First-principles data

* the reaction CHNH* → CH* + NH* on Al/Ni-terminated NiAl(110): rev-vdW-DF2 (remark: not checked against measurements) ΔE$_{rxn}$ (species adsorbed separately) -0.35 eV
* scission of surface-bound Al(C$_{2}$H$_{5}$)$_{2}$ into surface-bound Al(C$_{2}$H$_{5}$) and C$_{2}$H$_{5}$ on the Al/Sc termination of Al$_{3}$Sc(111): r2SCAN+rVV10//rev-vdW-DF2 (remark: this method puts whole depositions too far uphill) ΔE$_{rxn}$ (species adsorbed separately) -0.10 eV
* amorphous SiO$_{2}$ film surface with an areal OH density of 4.1/nm², reaction O-H* + SiH2I2 → O-SiH2I* + HI, 1.45 nm² surface unit cell: HSE06-D3(BJ)//r2SCAN+rVV10 (remark: not checked against measurements; one patch of a glass that a learned potential made; the slab has a lower form) reaction energy with the products still adsorbed, referenced to the separated reactants -0.74 eV, ΔE$_{rxn}$ (separated reactants → separated products) -0.44 eV, desorption energy of the gaseous by-product 0.30 eV
* reaction Rh(C2H4)(Cp)* → Rh(Cp)* + C2H4* on Si-terminated MnP-type RhSi(011) (axes b < a < c): rev-vdW-DF2 (remark: this method puts whole depositions too far uphill) ΔE$_{rxn}$ (species adsorbed separately) -0.68 eV
* amorphous Hf2Si2O5N2, reaction Si-N + HF → Si-F + H-N of one molecule with one Si-N bond, lowest found in a search over such bonds: r2SCAN on r2SCAN+rVV10 geometries (remark: the same calculation in r2SCAN+rVV10 missed its lab check on reaction energies; a learned potential made the glass; the search is unsure in glasses with a metal) reaction energy ΔE referenced to the isolated molecule and the bare glass, negative if favorable -2.45 eV
* the reaction RhCl3* + AlCl2* → AlCl3* + RhCl2* on Al/Rh-terminated RhAl(110): optB88-vdW//rev-vdW-DF2 (remark: this method puts whole depositions too far uphill) ΔE$_{rxn}$ (species adsorbed separately) -0.80 eV
* CCHCC* dissociation into CHC* and C2* on Ir(211): r2SCAN+rVV10//rev-vdW-DF2 (remark: not checked against measurements) ΔE$_{rxn}$ (species adsorbed separately) -1.04 eV
* CH$_{3}$CH* → CH$_{3}$* + CH* on the Si-terminated ZrSi$_{2}$(021) surface (c < a < b): r2SCAN+rVV10//rev-vdW-DF2 (remark: not checked against measurements) ΔE$_{rxn}$ (species adsorbed separately) -1.01 eV
* reaction H2* → 2 H* on Si-terminated hexagonal MoSi2(10-11): rev-vdW-DF2 (remark: not checked against measurements) ΔE$_{rxn}$ (species adsorbed separately) -0.83 eV
* transfer of one hydrogen atom from adsorbed NH$_{3}$ to the Mo/N-terminated β-Mo$_{2}$N(001) surface to leave adsorbed NH$_{2}$: RPBE//rev-vdW-DF2 (remark: not checked against measurements; the program warned about an electronic state) ΔE$_{rxn}$ (species adsorbed separately) -0.05 eV
* reaction Mo(CH2CHCH2)Cp(CO)2* + O* → Mo(CH2CHCH2)(CO)2* + cyclo[CH(O)CHCHCHCH]* on Mo(321): RPBE//rev-vdW-DF2 (remark: this method puts whole depositions too far uphill) ΔE$_{rxn}$ (species adsorbed separately) -0.01 eV
* pristine W(110), reaction AlEt3 → C6H14Al* + H* (by C-H scission; AlEt3 = triethylaluminium), 1.13 nm² surface unit cell: optB88-vdW//r2SCAN+rVV10 (remark: not checked against measurements) reaction energy with the products still adsorbed, referenced to the separated reactants -2.60 eV
* a-SiC:H with 42 at.% H (modeled as Si$_{40}$C$_{44}$H$_{60}$), reaction Si-Si + H2 → Si-H + H-Si of one molecule with one Si-Si bond, mean of representative bonds, n = 3: PBE0-D3(BJ) on r2SCAN+rVV10 geometries (remark: the same calculation in r2SCAN+rVV10 missed its lab check on reaction energies; the glass is a bond-switching model) reaction energy ΔE referenced to the isolated molecule and the bare glass, negative if favorable 0.54 eV
* NO* + * → N* + O* on Ru(10$\bar{1}$1), with * a surface site: RPBE//rev-vdW-DF2 (remark: not checked against measurements) ΔE$_{rxn}$ (species adsorbed separately) -2.16 eV
* amorphous Si$_{3}$N$_{4}$ with surface densities of 4.3 NH$_{2}$ and 4.3 NH per nm², reaction N-H* + Ru(tmm)(CO)3 → N-Ru(CO)3(tmm·H)* (Ru(tmm)(CO)3 = tricarbonyl(trimethylenemethane)ruthenium) at a full inhibitor layer of HCOOH (bound by HCOOH + NH2* → CHO2* + NH3; 4.3 per nm²), 1.16 nm² surface unit cell: ωB97M-V//r2SCAN+rVV10 (remark: not checked against measurements; its edge-sharing tetrahedra may be unusually reactive; one patch of a glass that a learned potential made; the slab has a lower form) reaction energy with the products still adsorbed, referenced to the separated reactants -0.27 eV
* *Rh(CH$_{2}$CHCHCH$_{2}$) + *O → *Rh(CH$_{2}$CHCCH$_{2}$) + *OH on Rh(211): optB88-vdW//rev-vdW-DF2 (remark: this method puts whole depositions too far uphill) ΔE$_{rxn}$ (species adsorbed separately) 0.08 eV
* the reaction SiH3SiH2SiH2* → SiH3SiH2* + SiH2* on Ni/Si-terminated NiSi(111): rev-vdW-DF2 (remark: not checked against measurements) ΔE$_{rxn}$ (species adsorbed separately) -0.64 eV
* amorphous Al$_{2}$O$_{3}$ film surface with an areal OH density of 7.2/nm², reaction O-H* + AlMe2(OiPr) → O-AlMe(OiPr)* + CH4 (AlMe2(OiPr) = isopropoxodimethylaluminium), 1.11 nm² surface unit cell: r2SCAN+rVV10 (remark: not checked against measurements; one patch of a glass that a learned potential made; the slab has a lower form) reaction energy with the products still adsorbed, referenced to the separated reactants -3.39 eV, ΔE$_{rxn}$ (separated reactants → separated products) -3.25 eV, desorption energy of the gaseous by-product 0.13 eV
* the reaction Pt(acac)2* + H* → Pt(acac)* + Hacac* on Si-terminated PtSi(011) (axes b < a < c), Hacac: acetylacetone (enol), acac: acetylacetonate: r2SCAN+rVV10//rev-vdW-DF2 (remark: this method puts whole depositions too far uphill) ΔE$_{rxn}$ (species adsorbed separately) -2.95 eV
* loss of one H atom from adsorbed CH$_{3}$C(CH$_{3}$)NCCH$_{2}$ to the surface, forming CH$_{3}$C(CH$_{2}$)NCCH$_{2}$* and H*, on Si-terminated NiSi$_{2}$(111): r2SCAN+rVV10//rev-vdW-DF2 (remark: not checked against measurements) ΔE$_{rxn}$ (species adsorbed separately) -0.05 eV
* the reaction CH2CH* → CH2* + CH* on Si/Ti-terminated C54-TiSi2(131) (axes a < b < c): r2SCAN+rVV10//rev-vdW-DF2 (remark: not checked against measurements) ΔE$_{rxn}$ (species adsorbed separately) -0.23 eV
* reaction chain-C6* → 2 CCC* on Al/Co-terminated CoAl(110), chain-C6: a chain of bare carbon atoms: RPBE//rev-vdW-DF2 (remark: not checked against measurements; the program warned about an electronic state) ΔE$_{rxn}$ (species adsorbed separately) 0.22 eV
* surface reaction BO_ad → B_ad + O_ad on the Al termination of γ-TiAl(110): r2SCAN+rVV10//rev-vdW-DF2 (remark: not checked against measurements; the slab's lower magnetic state isn't used) ΔE$_{rxn}$ (species adsorbed separately) -0.34 eV
* m-ZrO$_{2}$($\bar{1}$11) hydroxylated with 4.5 bridging OH nm⁻², reaction [C2H3O2]* + Zr(NMe2)4 → NMe2* + [C2H3O2]Zr(NMe2)3* (Zr(NMe2)4 = tetrakis(dimethylamido)zirconium) at a full inhibitor layer of acetic acid (bound by AcOH + OH* → C2H3O2* + H2O; 4.5 per nm²), less one molecule per cell,, 1.33 nm² surface unit cell: r2SCAN+rVV10 (remark: not checked against measurements; in the adsorbed product the ligand only bridges to the surface) reaction energy with the products still adsorbed, referenced to the separated reactants -0.72 eV